Calculated properties

| Formula | Symmetry | System | Functional | Remark | Result |
|---|---|---|---|---|---|
| 3C-SiC | F-43m | Ta on C's site, charge +1, Ta relaxed off the site, no free-carrier scattering, 1e20 defects/cm³ | r²SCAN + T-matrix and Boltzmann transport | this method missed its lab check on dopants that give free carriers; the defect's scattering is probably a little low; may not be converged in the phonon mesh | lattice thermal conductivity at 300 K (free paths limited by boundaries to 20 nm) 25.2 W/(m K); lattice thermal conductivity at 300 K (free paths limited by boundaries to 100 nm) 46.6 W/(m K); lattice thermal conductivity at 300 K (free paths limited by boundaries to 1000 nm) 65.3 W/(m K) |
| ZnInGaO4 (IGZO) | R3m, #160 | As at the In position (As(In)), ordered model, charge +2, no free-carrier scattering, 1e20 defects/cm³, averaged over directions | HSE06 (partly with r²SCAN force constants) + T-matrix and Boltzmann transport | the same calculation in r2SCAN missed its lab check on dopants that give free carriers; the defect's scattering is probably a little low; the real, disordered material conducts heat much less well | lattice thermal conductivity at 300 K (free paths limited by boundaries to 20 nm) 5.14 W/(m K); lattice thermal conductivity at 300 K (free paths limited by boundaries to 100 nm) 8.90 W/(m K); lattice thermal conductivity at 300 K (free paths limited by boundaries to 1000 nm) 15.1 W/(m K) |
| wurtzite aluminium nitride | - | Mg at the Al position (Mg(Al)), charge -1, no free-carrier scattering, 1e20 defects/cm³ | PBEsol (partly with r²SCAN force constants) + T-matrix and Boltzmann transport | the same calculation in r2SCAN missed its lab check on dopants that give free carriers; the defect's scattering is probably a little low | lattice thermal conductivity at 300 K (perpendicular to c) 258 W/(m K); lattice thermal conductivity at 300 K (along c) 237 W/(m K) |
| cubic gallium monoarsenide | - | Li interstitial (Li(i)), charge +1, no free-carrier scattering | HSE06 (partly with r²SCAN force constants) + T-matrix and Boltzmann transport | the same calculation in r2SCAN missed its lab check on dopants that give free carriers; the defect's scattering is probably a little low | lattice thermal conductivity at 300 K (1e17 defects/cm³) 46.2 W/(m K); lattice thermal conductivity at 300 K (1e18 defects/cm³) 46.1 W/(m K); lattice thermal conductivity at 300 K (1e19 defects/cm³) 45.0 W/(m K); lattice thermal conductivity at 300 K (1e20 defects/cm³) 38.7 W/(m K); lattice thermal conductivity at 300 K (1e21 defects/cm³) 24.3 W/(m K) |
| cubic diamond (carbon) | - | Pd at a substitutional site (Pd(C)), charge -1, 3 unpaired electrons, no free-carrier scattering | PBEsol (partly with r²SCAN force constants) + T-matrix and Boltzmann transport | the same calculation in r2SCAN missed its lab check on dopants that give free carriers; leaves out scattering by the defect's spin or reorientation; from a small supercell, whose images affect the defect strongly | lattice thermal conductivity at 300 K (1e17 defects/cm³) 2280 W/(m K); lattice thermal conductivity at 300 K (1e18 defects/cm³) 2130 W/(m K); lattice thermal conductivity at 300 K (1e19 defects/cm³) 1500 W/(m K); lattice thermal conductivity at 300 K (1e20 defects/cm³) 506 W/(m K) |
| MgO (magnesium monoxide) | Fm-3m, #225 | vanadium at the Mg position, neutral, 3 unpaired electrons, 1e20 defects/cm³ | PBEsol (partly with r²SCAN force constants) + T-matrix and Boltzmann transport | the same calculation in r2SCAN missed its lab check; leaves out scattering by the defect's spin or reorientation | lattice thermal conductivity at 300 K (free paths limited by boundaries to 20 nm) 18.7 W/(m K); lattice thermal conductivity at 300 K (free paths limited by boundaries to 100 nm) 30.1 W/(m K); lattice thermal conductivity at 300 K (free paths limited by boundaries to 1000 nm) 40.3 W/(m K) |
| c-boron nitride | - | Be at the B position (Be(B)), charge -1, no free-carrier scattering, 1e20 defects/cm³ | HSE06 (partly with r²SCAN force constants) + T-matrix and Boltzmann transport | the same calculation in r2SCAN missed its lab check on dopants that give free carriers; the defect's scattering is probably a little low | lattice thermal conductivity at 300 K (with only the defect's force-constant change) 758 W/(m K) |
| α-Ga2O3 | R-3c | Zn on Ga's site, charge -1, no free-carrier scattering, averaged over directions | r²SCAN + T-matrix and Boltzmann transport | this method missed its lab check on dopants that give free carriers; the defect's scattering is probably a little low | lattice thermal conductivity at 300 K (1e17 defects/cm³) 16.3 W/(m K); lattice thermal conductivity at 300 K (1e18 defects/cm³) 16.3 W/(m K); lattice thermal conductivity at 300 K (1e19 defects/cm³) 16.3 W/(m K); lattice thermal conductivity at 300 K (1e20 defects/cm³) 15.9 W/(m K); lattice thermal conductivity at 300 K (1e21 defects/cm³) 13.4 W/(m K) |
| monoclinic hafnium(IV) oxide | - | C at the Hf position (C(Hf)), neutral, C relaxed off the site, like an interstitial beside a vacancy, 1e20 defects/cm³, averaged over directions | PBEsol (partly with r²SCAN force constants) + T-matrix and Boltzmann transport | the same calculation in r2SCAN missed its lab check; the host's anharmonic force constants fit less well than usual | lattice thermal conductivity at 300 K (free paths limited by boundaries to 20 nm) 4.24 W/(m K); lattice thermal conductivity at 300 K (free paths limited by boundaries to 100 nm) 6.10 W/(m K); lattice thermal conductivity at 300 K (free paths limited by boundaries to 1000 nm) 8.30 W/(m K) |
| β-trisilicon tetranitride | - | P at the Si position (P(Si)), charge +1, no free-carrier scattering, 1e20 defects/cm³, averaged over directions | r²SCAN + T-matrix and Boltzmann transport | this method missed its lab check on dopants that give free carriers; the defect's scattering is probably a little low; this method makes the pure crystal's conductivity far too high | lattice thermal conductivity at 300 K (free paths limited by boundaries to 20 nm) 23.9 W/(m K); lattice thermal conductivity at 300 K (free paths limited by boundaries to 100 nm) 61.2 W/(m K); lattice thermal conductivity at 300 K (free paths limited by boundaries to 1000 nm) 130 W/(m K) |
| zinc-blende indium monophosphide | F-43m, #216 | Ta at the In position (Ta(In)), charge +2, no free-carrier scattering, 1e20 defects/cm³ | PBEsol (partly with r²SCAN force constants) + T-matrix and Boltzmann transport | the same calculation in r2SCAN missed its lab check on dopants that give free carriers; the defect's scattering is probably a little low; from a small supercell, whose images affect the defect strongly | lattice thermal conductivity at 300 K (free paths limited by boundaries to 20 nm) 3.22 W/(m K); lattice thermal conductivity at 300 K (free paths limited by boundaries to 100 nm) 6.42 W/(m K); lattice thermal conductivity at 300 K (free paths limited by boundaries to 1000 nm) 11.8 W/(m K) |